Calculated properties

With BEEF-vdW, we obtain for the cubic WCs$_{2}$Br$_{6}$ (111) surface [#225] (6.1 Å thick film) (remark: doubtful: it includes the strain energy of another functional's geometry) a specific surface energy of 0.13 J/m².